First-principles data

The reaction O-Ni(C5H5)* + H2 → O-NiH* + CpH (co-reactant's ligand exchange; following O-H* + NiCp2 → O-Ni(C5H5)* + CpH; the grafted Ni is bonded to one O of the surface) on OH-terminated α-cristobalite SiO₂(101), 4.9 single SiOH/nm² (in-plane supercell area 1.63 nm²) was studied in transition-state theory on RPBE//r²SCAN+rVV10 (remark: r2SCAN+rVV10 missed its lab check on barriers; a spin crossing wasn't calculated; the products lie above the transition state), where its lg(r/s⁻¹) per free surface site, gas → TS, 1 Torr, 100 °C equals -10.8, its lg(r/s⁻¹) per free surface site, gas → TS, 1 Torr, 200 °C equals -7.9, its lg(r/s⁻¹) per free surface site, gas → TS, 1 Torr, 300 °C equals -6.0 and its lg(r/s⁻¹) per free surface site, gas → TS, 1 Torr, 400 °C equals -4.7.
The reaction N-H* + VOCl3 → N-VOCl2* + HCl (first ligand exchange) on β-Si3N4(0001) with 6.0 NH2 and 6.0 NH per nm² (1.50 nm² cell) was studied in transition-state theory on rev-vdW-DF2//r²SCAN+rVV10 (remark: r2SCAN+rVV10 missed its lab check on barriers; the products lie above the transition state), where its lg(r/s⁻¹) per free surface site, gas → TS, 1 Torr, 300 °C equals 3.9, its lg(r/s⁻¹) per free surface site, gas → TS, 1 Torr, 400 °C equals 3.4, its log10 of the surface reaction rate constant in s⁻¹, starting from the adsorbed state, at 100 °C equals 8.1, its log10 of the surface reaction rate constant in s⁻¹, starting from the adsorbed state, at 200 °C equals 9.0, its log10 of the surface reaction rate constant in s⁻¹, starting from the adsorbed state, at 300 °C equals 9.7 and its log10 of the surface reaction rate constant in s⁻¹, starting from the adsorbed state, at 400 °C equals 10.1.
The etch step CF3I(g) → CF3 (on 1 Si) + I (on 1 Si) (CF3I breaking its C-I bond) on bare Si(100), with buckled dimers (p(2×2)) (1.18 nm² cell) was studied in transition-state theory on r²SCAN+rVV10 (remark: not checked against measurements), where its common logarithm of the rate in s⁻¹ per empty site for crossing the barrier from the gas at 1 Torr and 600 °C equals 4.1, its log10 k (k in s⁻¹, reaction from the adsorbed state, 25 °C) equals 7.9, its log10 k (k in s⁻¹, reaction from the adsorbed state, 250 °C) equals 10.1 and its log10 k (k in s⁻¹, reaction from the adsorbed state, 600 °C) equals 11.3.
Within transition-state theory on HSE06-D3(BJ)//r²SCAN+rVV10 with a ωB97M-V cluster correction, the etch step (*Ge)2(*GeH)Ge(NH2) + HCl(g) → (*Ge)2GeCl(NH2) + *GeH2 (HCl breaking the Ge-Ge dimer bond) on germanium (100) surface in the 2×1 reconstruction with one hydrogen atom at each end of every dimer (A_cell = 1.28 nm²) (remark: r2SCAN+rVV10 missed its lab check on barriers; a higher saddle may lie on the way) is found to have a common logarithm of the rate in s⁻¹ per empty site for crossing the barrier from the gas at 1 Torr and 250 °C of -7.4 and a common logarithm of the rate in s⁻¹ per empty site for crossing the barrier from the gas at 1 Torr and 600 °C of -3.2.
The reaction PH3(g) → PH2* + H* (dissociative adsorption; PH2 goes to the Ga atom and H to the As atom) at two top atoms that face each other across a trough (bare Ga and bare As) on unpassivated clean GaAs(110) surface (in-plane supercell area 1.35 nm²) was studied in transition-state theory on ωB97M-V//r²SCAN+rVV10 (remark: r2SCAN+rVV10 missed its lab check on barriers), where its lg(r/s⁻¹) per free surface site, gas → TS, 1 Torr, 400 °C equals 1.2, its lg(r/s⁻¹) per free surface site, gas → TS, 1 Torr, 550 °C equals 1.4, its lg(r/s⁻¹) per free surface site, gas → TS, 1 Torr, 700 °C equals 1.6, its log10 of the surface reaction rate constant in s⁻¹, starting from the adsorbed state, at 400 °C equals 6.1, its log10 of the surface reaction rate constant in s⁻¹, starting from the adsorbed state, at 550 °C equals 7.2 and its log10 of the surface reaction rate constant in s⁻¹, starting from the adsorbed state, at 700 °C equals 8.0.
The reaction GeH3SiH3(g) + H* → SiH3* + GeH4(g) (exchange with a surface group; the molecule's Si atom gives one of its own H atoms to the leaving group, and takes the surface's) at a surface Ge atom next to Si on hydrogen-covered Si(001) with a (2×1) reconstruction (A_cell = 2.36 nm²) was studied in transition-state theory on r²SCAN+rVV10 (remark: not checked against measurements), where its log_10 r for barrier crossing from the gas phase (r in s⁻¹ per unoccupied site, p = 1 Torr, T = 400 °C) equals -9.8, its log_10 r for barrier crossing from the gas phase (r in s⁻¹ per unoccupied site, p = 1 Torr, T = 600 °C) equals -6.9, its log_10 r for barrier crossing from the gas phase (r in s⁻¹ per unoccupied site, p = 1 Torr, T = 800 °C) equals -5.0, its log_10 r for barrier crossing from the gas phase (r in s⁻¹ per unoccupied site, p = 1 Torr, T = 1000 °C) equals -3.7, its base-10 logarithm of the forward reaction rate constant (s⁻¹) from the adsorbed complex at 400 °C equals -1.3 and its base-10 logarithm of the forward reaction rate constant (s⁻¹) from the adsorbed complex at 600 °C equals 2.1.
The reaction H(g) + H* → H2(g) (abstraction by a radical) at a surface C atom on H-covered (110) surface of diamond (in-plane supercell area 1.07 nm²) was studied in transition-state theory on RPBE//r²SCAN+rVV10 (remark: r2SCAN+rVV10 missed its lab check on barriers), where its lg(r/s⁻¹) per free surface site, gas → TS, 1 Torr, 700 °C equals 5.3, its lg(r/s⁻¹) per free surface site, gas → TS, 1 Torr, 900 °C equals 5.3 and its lg(r/s⁻¹) per free surface site, gas → TS, 1 Torr, 1100 °C equals 5.3.